| formula | symmetry | theory | formation enthalpy [eV atom⁻¹] |
|---|---|---|---|
| ScCa2C3 | Immm | r²SCAN | 0.07 |
| SnTa2 | I4/mmm | r2SCAN+rVV10 | -0.06 |
| ordered Cd0.25Zn0.75Se | R3m | r²SCAN | -0.81 |
| AlSb3Nb4O16 | P1 | MACE-MPA-0 (machine-learned potential) | -2.34 |
| Al6AsPS4 | C2/m | PET-MAD-S 1.6 (machine-learned potential) | -0.61 |
| WSiGe | P3_212 | PBEsol | -0.13 |
| Hg2Cd2Mg2Te3S3 | C2 | PET-MAD-S 1.6 (machine-learned potential) | -0.74 |
| ScTaO4 | I41/a | r²SCAN | -3.43 |